Compound & Case & Method & Remark & Result \\
\hline
bare TiN(100) slab & reaction Ru(cymene)(chd) → Ru(cymene)* + chd* (Ru(cymene)(chd) = (1,3-cyclohexadiene)(p-cymene)ruthenium) at a full inhibitor layer of bis(dimethylamino)dimethylsilane (bound by SiMe2(NMe2)2 → SiC4H12N* + C2H6N*; 1.1 per nm²), less one molecule per cell,, 1.78 nm² cell & rev-vdW-DF2//r2SCAN+rVV10 & not checked against measurements & transition-state energy (relative to the separated reactants) 0.14 eV; activation barrier (from the adsorbed state) 1.26 eV; reaction energy (from the separated reactants to the adsorbed products) -1.65 eV \\
amorphous HfO2 surface bearing 6.7 OH groups per nm² & reaction O-H* + Hf(NMe2)4 → O-Hf(NMe2)3* + HNMe2 (Hf(NMe2)4 = tetrakis(dimethylamido)hafnium) at a full inhibitor layer of 1,2-ethanedithiol (bound by ethanedithiol + OH* → C2H5S2* + H2O; 3.3 per nm²), less one molecule per cell,, 1.19 nm² cell & r2SCAN+rVV10 & not checked against measurements; from a constrained structure, not a true saddle; one patch of a glass that a learned potential made & transition-state energy (relative to the separated reactants) -1.51 eV; shift of the transition-state energy by the inhibitor (inhibited less uninhibited surface, each at its best site) 0.54 eV \\
amorphous SiO2 surface bearing 4.1 OH groups per nm² & reaction O-H* + MoO2Cl2 → O-MoO2Cl* + HCl at a full inhibitor layer of octylphosphonic acid (bound by OctPO3H2 + OH* → PC8H18O3* + H2O; 4.1 per nm²), less one molecule per cell,, 1.45 nm² cell & r2SCAN+rVV10 & not checked against measurements; one patch of a glass that a learned potential made; the reference layer relaxed to a lower form; the slab has a lower form; the top may be a constrained point on the way into the layer & transition-state energy (relative to the separated reactants) -0.25 eV \\
bare W(110) slab & reaction Hf(MeCp)2Me2 → Hf(MeCp)Me2* + MeCp* (Hf(MeCp)2Me2 = dimethylbis(methylcyclopentadienyl)hafnium) at a full inhibitor layer of acetic acid (bound by AcOH → C2H3O2* + ½ H2; 7.4 per nm²), less one molecule per cell,, 1.48 nm² cell & rev-vdW-DF2//r2SCAN+rVV10 & not checked against measurements; a surface atom is drawn up, over an unknown barrier; from a constrained structure, not a true saddle; the inhibitors move aside, over an unknown barrier & transition-state energy (relative to the separated reactants) 6.49 eV \\